cyclic CH₂CH₂CH₂CH₂CH₂CH₂ adsorbed on the Rh(100) surface by rev-vdW-DF2 -> C–C bond length in the adsorbate 1.53 Å